Simulation summary

C4H20MnN4O18V6 (space group #2) was studied in r2SCAN+U+rVV10, where its modulus of rigidity equals 19.3 GPa, its elastic modulus (E) equals 48.9 GPa, its Poisson's ratio equals 0.27, its density ρ equals 2.51 g/cm3, its bulk modulus (K) equals 33.0 GPa and its universal anisotropy equals 0.78.

Mg4AgZn3 (space group #166) was studied in r²SCAN, where its modulus of rigidity equals 26.4 GPa, its elastic modulus (E) equals 69.3 GPa, its Poisson's ratio equals 0.31, its density ρ equals 4.76 g/cm3, its bulk modulus (K) equals 61.0 GPa and its universal anisotropy equals 5.6.

ZnSiF6 (space group R-3) was studied in r²SCAN, where its modulus of rigidity equals 39.1 GPa, its elastic modulus (E) equals 87.9 GPa, its Poisson's ratio equals 0.12, its density ρ equals 3.90 g/cm3, its bulk modulus (K) equals 34.1 GPa and its universal anisotropy equals 2.5.

Within r2SCAN+U, MnSnTeO6 (space group #150) is found to have a modulus of rigidity of 65.8 GPa, an elastic modulus (E) of 173 GPa, a Poisson's ratio of 0.31, a density ρ of 6.10 g/cm3, a bulk modulus (K) of 150 GPa and a universal anisotropy of 0.17.

Within r²SCAN, La4InBi (space group C2/c) is found to have a modulus of rigidity of 17.5 GPa, an elastic modulus (E) of 45.4 GPa, a Poisson's ratio of 0.30, a density ρ of 7.13 g/cm3, a bulk modulus (K) of 37.0 GPa and a universal anisotropy of 0.61.

Within r²SCAN, Sr2Pd4SbAs3 (space group #115) is found to have a modulus of rigidity of 26.5 GPa, an elastic modulus (E) of 72.6 GPa, a Poisson's ratio of 0.37, a density ρ of 7.56 g/cm3, a bulk modulus (K) of 91.4 GPa and a universal anisotropy of 0.24.

Within r²SCAN, K2CdCr2O8·2H2O (space group #2) is found to have a modulus of rigidity of 17.1 GPa, an elastic modulus (E) of 44.3 GPa, a Poisson's ratio of 0.30, a density ρ of 3.09 g/cm3, a bulk modulus (K) of 34.0 GPa and a universal anisotropy of 1.3.

K4Ti4OI12 (space group #8) was studied in r2SCAN+U+rVV10, where its modulus of rigidity equals 5.3 GPa, its elastic modulus (E) equals 14.3 GPa, its Poisson's ratio equals 0.36, its density ρ equals 4.15 g/cm3, its bulk modulus (K) equals 16.7 GPa and its universal anisotropy equals 3.9.